Crystal  Space group  Functional  Diffusion barrier of interstitial copper along the most favourable path [eV]
rhombohedral Ca$_{3}$LiO$_{6}$Os  R$\bar{3}$c  r²SCAN (on a learned potential's structures, which DFT didn't relax again where its forces were small, with any size correction from that potential's own relaxations)  0.666